DFT results

crystal, symmetry, functional, remark, total magnetic moment per atom [μB per atom]
Hf2Co3Si4, "Cmce, orthorhombic", r²SCAN, -, 0.0
TiVMo2O6, "R3, rhombohedral", r2SCAN+U+rVV10, -, 0.3
CsCuZrS3, "Cmcm, orthorhombic", r²SCAN, -, 0.0
AsCl2F, "P-1, triclinic", r2SCAN+rVV10, -, 0.0
Sr5Cr4O9, "Cmmm, orthorhombic", r²SCAN, -, 0.0
Tl2BaSnSe4, I-42m, r2SCAN+rVV10, -, 0.0
Sr6ThO8, Fm-3m, r²SCAN, -, 0.0
Li2RuSi, "F-43m, cubic", r²SCAN, -, 0.0
hexagonal nickel antimonide, -, r²SCAN, -, 0.0
Hg2TaBr6, "P-1, triclinic", r2SCAN+rVV10, -, 0.0
MnNbBr6, "P312, trigonal", r2SCAN+U+rVV10, -, 0.0
HoPd2Cu2In, "P-4m2, tetragonal", r²SCAN, 4f moments left out, 0.0
PbMoF6, "R-3, rhombohedral", r2SCAN+U, the magnetic order is undecided, 0.2
MnVO4, "C2/c, monoclinic", r2SCAN+U+rVV10, -, 0.0
Ba2LaUO6, "P21/c, monoclinic", r²SCAN, the magnetic order is undecided, 0.1
TmAgF4, "P4/nbm, tetragonal", r²SCAN, 4f moments left out, 0.0
Ba2CoFeO6, P4mm, r2SCAN+U, -, 0.7
La3Sn, "Pm-3m, cubic", GGA-PBE, -, 0.0
Th3Al4, "Immm, orthorhombic", r²SCAN, -, 0.2
K3P, Fm-3m, r2SCAN+rVV10, -, 0.0
SrHgSbH, "P3m1, trigonal", r2SCANh, -, 0.0
RbLiSe, "P4/nmm, tetragonal", GGA-PBE, -, 0.0
Zr3N3I2, Immm, r2SCAN+rVV10, -, 0.0
Li3La3W2O12, "P1, triclinic", r²SCAN, -, 0.0
Mn2O3(OH), "C2/m, monoclinic", r2SCAN+U, -, 0.0
Cs5MnO4, P-1, r²SCAN, -, 0.0
Li3NbO4 (lithium orthoniobate), "P2/c, monoclinic", HSE, -, 0.0
Mn2CrTaO6, R3, r2SCAN+U, -, 0.0
CaCoN, "P4/mmm, tetragonal", r²SCAN, -, 0.0
Ra2SbCl, "Fm-3m, cubic", HSEsol, -, 0.0
MgV3O6, P21, r2SCAN+D3, -, 0.5
SrEu2Cl6, "P-3m1, trigonal", r²SCAN, the magnetic order is undecided, 1.6